Calculated properties

According to DFT-r2SCAN, GaNi6Fe3 [P2_1/m] has an atomic volume of 11 Å^3/atom.

According to r2SCAN+rVV10, VSbTe4 [C2/m] has a Te 5s-band center vs. EF (occupied states) of -10.90 eV, a Te 5p electron count per atom (filled states) of 4.3 and a Te 5p-band center vs. EF (occupied states) of -2.46 eV.

At the DFT-r2SCAN level, the 189Os Mössbauer spectrum of OsK2O4 [C2/m] shows an Os IS (vs. 189Ir source) of -1.54 mm/s.

According to DFT-r2SCAN, Rb2Cu4Cm4S9 [C2/m] has a centre of the filled Cm 5f band with respect to the valence band maximum of -2.98 eV, a S 3p electron count per atom (filled states) of 4.8 and a barycentre of the filled part of the S 3p band referenced to the valence band edge Ev of -3.22 eV.

At the r2SCAN+rVV10 level, FeRb3S3 [P2_1/c] shows a me*[010] of 36 m0 and an effective mass of electrons at an angle of 5° to the crystallographic c axis of 38 m0.

According to DFT-r2SCAN, Y5CS4 [I4/mmm] has a reflectance (λ = 450 nm) of 17 %, a reflectance (λ = 550 nm) of 31 %, a reflectance (λ = 633 nm) of 34 % and a reflectance (λ = 650 nm) of 36 %.

According to DFT-r2SCAN, Al2Zn2Sc [I4/mmm] has a bulk modulus K of 92 GPa.

At the r2SCAN+U level, FeTlF4 [C2/c] shows a rate of change of the band gap with pressure of -101 meV/GPa, a calculated ∂Eg/∂(ln V) of 3.71 eV, a calculated direct-gap volume deformation potential aV of 3.71 eV, a logarithmic derivative of the magnetic moment with respect to volume of 0.00 and a bulk modulus under hydrostatic loading of 36.8 GPa.

At the r2SCAN+rVV10 level, Ca3SbTe [Cmce] shows a bulk modulus K of 38 GPa.

At the r2SCAN+rVV10 level, AlYBa2Te5 [Cmc2_1] shows a bulk/shear modulus ratio of 1.89, a longitudinal sound velocity vL of 3.22 km s⁻¹, a speed of sound (transverse waves) of 1.80 km s⁻¹, a mean sound velocity vm of 2.00 km s⁻¹, a Debye temperature θD of 181 K and a glass limit of κ_lat of 0.35 W/(m K).

According to DFT-r2SCAN, Sc4P3Se [Cmmm] has an avg. Bader vol. (Sc) of 10.7 Å^3, an avg. Bader vol. (P) of 27.5 Å^3 and an avg. Bader vol. (Se) of 27.9 Å^3.

At the DFT-r2SCAN level, Sn2MgY2 [Immm] shows a CIELAB lightness L* of 74, a redness (a*) of 1, a CIELAB b* (+ yellow, − blue) of 3 and a CIELAB chroma of 3.

At the DFT-r2SCAN level, Re2ScO6 [P2_1/c] shows an atomic volume of 11 Å^3/atom.

According to DFT-r2SCAN, Cu2La2CaO7 [I4/mmm] (remark: With all its spins parallel, the crystal lies 59 meV per spin above this order in r2SCAN, which is far less than in the model. So its spins don't follow the model, and none of these values can be relied on) has a Néel temperature of 481 K, a mean-field ordering temperature of 926 K, a Curie–Weiss θ of -873 K, a spin-wave bandwidth of 569 meV and a maximum magnon velocity of 210 km s⁻¹.

At the DFT-r2SCAN level, AlAu8Cu2 [C2/m] shows an Al NQCC (absolute value) of 4.62 MHz and a highest NQR transition frequency for Al of 1.26 MHz.

According to DFT-r2SCAN, Ga2Tb [P6/mmm] has a bulk modulus K of 83 GPa.

At the DFT-r2SCAN level, Zn4NiY [Pmma] shows an Im ε_inter at ħω = 3 eV of 14 and an Im ε_inter at ħω = 5 eV of 7.5.

According to r2SCAN+rVV10, ScAuBaSe3 [Cmcm] has an energy separation ΔE to the next valence band of 0.06 eV.

At the DFT-r2SCAN level, InZn2Au6 [C2/m] shows an Im ε_inter at ħω = 3 eV of 5.4 and an Im ε_inter at ħω = 5 eV of 4.1.

At the DFT-HSE06 level, GaFe2Ba3O9 [P-3m1] shows a calculated band gap Eg of 0.0 eV.

According to DFT-r2SCAN, VRu4Ga3 [I4/mmm] has a reflectance (λ = 450 nm) of 57 %, a reflectance (λ = 550 nm) of 57 %, a reflectance (λ = 633 nm) of 55 % and a reflectance (λ = 650 nm) of 53 %.

According to DFT-r2SCAN, AlAu6Ag [P4/mmm] has a bulk modulus K of 145 GPa.

At the r2SCAN+rVV10 level, CdZnTeSe [P3m1] shows an electron effective mass of 0.11 m0.

According to DFT-r2SCAN, ordered ZnGa1.75Al0.25 [P-3m1] has a hyperbolic spectral bandwidth Δ(ħω) of 0.00 eV and an average interband ε₂ between 800 and 2500 nm of 55.

According to r2SCAN+rVV10, Sn3BaS4 [Pm] has a bulk/shear modulus ratio of 1.74, a longitudinal sound velocity vL of 3.77 km s⁻¹, a speed of sound (transverse waves) of 2.15 km s⁻¹, a mean sound velocity vm of 2.39 km s⁻¹, a Debye temperature θD of 239 K and a glass limit of κ_lat of 0.51 W/(m K).

At the r2SCAN + SOC level, HfZr2Se6 [P-3m1] shows a r2SCAN band gap with spin-orbit coupling of 0.50 eV.

At the r2SCAN+rVV10 level, TlSO2Br [Pmmn] shows an atomic volume of 23 Å^3/atom.

According to DFT-r2SCAN, FeB-type CuLa has a Cu NQCC (absolute value) of 34.0 MHz and a highest NQR transition frequency for Cu of 17.1 MHz.

At the DFT-r2SCAN level, HfAg2F6 [P2_1/c] shows a bulk modulus K of 18 GPa.

At the DFT-r2SCAN level, PdMgSr6 [Amm2] shows an atomic volume of 45 Å^3/atom.

At the DFT-r2SCAN level, MgCd2(PO4)2 [P-1] shows a minimum P–O interatomic distance of 1.53 Å, a minimum Mg–O interatomic distance of 1.98 Å and a minimum Cd–O interatomic distance of 2.24 Å.

At the r2SCAN+rVV10 level, BaSrMnS3 [Pnma] shows a shear modulus of elasticity of 26.9 GPa, a tensile modulus of 68.1 GPa, a Poisson's coefficient ν of 0.27, a mass density of 4.12 g/cm3, a bulk modulus under hydrostatic loading of 47.0 GPa and an A^U of 0.76.